Simulation summary

According to PBEsol on rescaled r2SCAN geometries, an unsupported 0.5-nm-thick nanosheet with (100) faces, made of Nb in Im-3m (3-monolayer film, J ∥ [001], 300 K) (remark: not checked against measurements) has a ballistic conductance per unit width of 7.16 G₀/nm, a Sharvin conductance per unit area of 1.13 ×10¹⁵ S/m², a ratio of ballistic conductance per cross-sectional area to that of the bulk of 0.570 and a σ/σ_bulk in the constant relaxation time approximation with τ = τ_bulk of 0.552.
At the rev-vdW-DF2 level, antiparallel bilayer HfSe2 sliding from AbC AcB to AbC BaC stacking (at 2 GPa vertical pressure, sites listed from the bottom up, capitals for anions) (remark: not checked against measurements) shows an in-plane lattice constant held at the single-layer value of 3.734 Å, a change in the electrostatic potential jump, upper minus lower vacuum of -196.4 mV, an out-of-plane 2D switchable polarisation (magnitude of ΔPz/2) of 0.869 pC/m, a C11 component of the monolayer's 2D stiffness tensor of 72.4 N/m and a C12 component of the monolayer's 2D stiffness tensor of 13.2 N/m.
At the HSE level, F on O's site in a stack of monoclinic HfO2(010) between TiN(001) electrodes (site in the monoclinic-phase HfO2 film with 3 Hf bonds, 4.4 Å from the electrode's outermost plane at interface 1, 9.4×10¹³ cm⁻²) (remark: one site in one model; includes another atom's leaving its site; includes a wider rearrangement of the stack; not checked against measurements) shows a defect formation energy at the electrode Fermi level, referenced to F2 and O2 molecules of -1.93 eV.
At the binary-encounter-Bethe (BEB) theory on Hartree-Fock orbitals with an ωB97M-V threshold level, gaseous ReCl2 (name: rhenium dichloride) (remark: not checked against measurements; Hartree-Fock's electronic state may differ from DFT's) shows a total electron-impact ionization cross section at 10 eV of 0.0660 Å², a total electron-impact ionization cross section at 12 eV of 0.350 Å², a total electron-impact ionization cross section at 15 eV of 1.78 Å², a total electron-impact ionization cross section at 20 eV of 4.68 Å², a total electron-impact ionization cross section at 30 eV of 8.22 Å² and a total electron-impact ionization cross section at 50 eV of 10.9 Å².
According to LAK on r2SCAN geometries, a Ga atom (neighbours O at 1.87, 1.88, 1.97 and 2.16 Å; nearest metal Ga at 2.64 Å; 1.68 Å from the defect) with the most spin in its sphere at an O vacancy (charge +1; the missing O was bonded to 1 In and 2 Ga; nearest metals Ga at 1.7 Å, Ga at 2.0 Å, In at 2.3 Å, In at 3.5 Å and In at 3.5 Å) in amorphous In-Ga oxide (In:Ga = 1:1) (remark: not checked against measurements; a learned potential made the glass; the isotropic part lacks core polarization; this form is never the stable one in HSE06) has an isotropic hyperfine parameter for ⁶⁹Ga of 1474 MHz, a smallest-magnitude principal component of the ⁶⁹Ga HFC tensor of 1420 MHz, an intermediate-magnitude ⁶⁹Ga A-tensor principal component of 1423 MHz and a gallium-69 principal hyperfine parameter A of largest magnitude of 1580 MHz.
According to HISS, interstitial H near the interface of a-SiO2 on a-InGaZnO4 (interface model 2) (depth of 0.9 Å in amorphous SiO2 from interface 2, 1 O neighbor(s) in charge state +1, 1 Zn neighbor(s) in charge state -1) (remark: one site in one model; shallow levels aren't counted; its depth differs with its charge) has a charge state stable throughout the band gap of amorphous InGaZnO4 of 1 e.
According to optB88-vdW//rev-vdW-DF2, the bond scission of adsorbed AlHCl that gives AlCl* and H* on copper (111) (remark: this method puts whole depositions too far uphill) has a reaction energy at infinite separation of the adsorbed species of -0.22 eV.
At the harmonic transition-state theory on optB88-vdW//rev-vdW-DF2 level, cleavage of adsorbed cyclo[CH(SiCl2)CHCHCHCH] into adsorbed cyclopentadienyl and adsorbed SiCl2 on the Si-terminated NbSi2(10-12) surface (remark: the same calculation in rev-vdW-DF2 missed its lab check on barriers) shows a log₁₀ of the forward rate constant kf (s⁻¹) at 200 °C of 6.4, a log₁₀ of the forward rate constant kf (s⁻¹) at 300 °C of 7.8, a log₁₀ of the forward rate constant kf (s⁻¹) at 400 °C of 8.8 and a log10 of the site-normalized backward rate constant in s⁻¹ at unit coverages, 300 °C of 7.8.
According to scalar-relativistic r2SCAN, the isolated neutral Ne–Zr diatomic system (lowest state found, a positive value means Zr is the positive end of the dipole) has a dipole moment function μ(R) at R = 0.5 Å of 3.13 D, a dipole moment function μ(R) at R = 0.6 Å of 0.16 D, a dipole moment function μ(R) at R = 0.7 Å of 1.10 D, a dipole moment function μ(R) at R = 0.8 Å of 0.44 D, a dipole moment function μ(R) at R = 0.9 Å of -0.04 D and a dipole moment function μ(R) at R = 1 Å of -0.73 D.
According to LAK on r2SCAN geometries, an In atom (bonded to 5 O; 2.57 Å from the defect) at interstitial H (charge -1; as a hydroxyl; nearest metals In at 2.5 Å, Zn at 2.6 Å, In at 2.6 Å, Ga at 2.8 Å and Zn at 2.8 Å) in a-InGaZnO4 obtained at a quenching rate of 3 K ps⁻¹ (remark: such values missed their lab check, which had only other elements; a learned potential made the glass; it may ionize in a larger cell; metals trap two of the electrons, and in HSE06 such forms are almost never as stable as charge +1) has a C_Q(¹¹⁵In) of 84 MHz.
According to ωB97M-V//ωB97X-D3(BJ), the gas-phase reaction SiH2I2 + HI → SiHI3 + H2 has a ΔHr(T = 298 K) of -60.3 kJ mol⁻¹, a free enthalpy of reaction ΔrG at 100 °C and 1 bar of -48.0 kJ mol⁻¹, a free enthalpy of reaction ΔrG at 200 °C and 1 bar of -44.6 kJ mol⁻¹, a free enthalpy of reaction ΔrG at 300 °C and 1 bar of -41.4 kJ mol⁻¹ and a free enthalpy of reaction ΔrG at 400 °C and 1 bar of -38.2 kJ mol⁻¹.
At the rev-vdW-DF2 level, Si3H8(ads) → SiH3SiH2(ads) + SiH3(ads) on Si-terminated t-MoSi2(112) (remark: not checked against measurements) shows a reaction energy at infinite separation of the adsorbed species of -1.31 eV.